Task: estimate the DFT-r2SCAN result for an O atom (neighbours Ga at 1.84 Å (which has 4 O), Ga at 1.89 Å (3 O), Zn at 1.92 Å (5 O); 2.82 Å from the defect) at an O vacancy (charge +1; the missing O was bonded to 1 In and 3 Ga; nearest metals Ga at 2.0 Å, Ga at 2.3 Å, Ga at 2.4 Å, In at 2.5 Å and Ga at 3.7 Å) in amorphous InGaZnO4 (remark: not checked against measurements; a learned potential made the glass; it may ionize in a larger cell; this form is never the stable one in HSE06).
Answer: Fermi contact coupling A_iso of ¹⁷O -61.8 MHz, ¹⁷O hyperfine tensor eigenvalue closest to zero -54.2 MHz, intermediate-magnitude principal value of the ¹⁷O hyperfine tensor -54.5 MHz and principal ¹⁷O HFCC (largest in magnitude) -76.7 MHz